DFT (PBEsol) predicts that cubic Cs₂SiCl₆ (Fm3̄m) has a mean electron mass of 0.64 m_e.